Calculated properties

At the PET-MAD-S 1.6 (machine-learned potential) level, the (110) ordered Sr$_{2.5}$Ca$_{0.5}$Zn$_2$ surface (P4/mmm) (8.2 Å film) shows a surface formation energy of 0.5 J/m².